{"compound": "tetragonal Hf-Mo-Zn compound Hf5MoZn4", "space_group": "P4/mmm", "method": "DFT-r2SCAN", "mean net atomic charge of Hf from Bader analysis [e]": 1.09, "mean net atomic charge of Mo from Bader analysis [e]": -1.25, "mean net atomic charge of Zn from Bader analysis [e]": -1.05}
{"compound": "monoclinic magnesium protactinium iodide (MgPaI6)", "space_group": "C2/m", "method": "r²SCAN+rVV10", "me* [m_e]": 9.70}
{"compound": "orthorhombic La-Y-Mg compound La2YMg2", "space_group": "Cmmm", "method": "DFT-r2SCAN", "L*": 84, "colour parameter a*": -1, "color parameter b*": 2, "metric chroma C*ab": 2}
{"compound": "monoclinic sodium lead uranium telluride (Na2Pb3UTe6)", "space_group": "C2/m", "method": "r²SCAN+rVV10", "minimum uranium–tellurium bond distance d_min [Å]": 3.06, "minimum lead–tellurium bond distance d_min [Å]": 3.16, "minimum sodium–tellurium bond distance d_min [Å]": 3.20}